Ga₂AsSb (R3m), +4.5% uniaxial deformation along [0001]
functional: RPBE
electronic DOS in a window of about ±0.2 eV centered on the Fermi energy: 0.043 states/eV per atom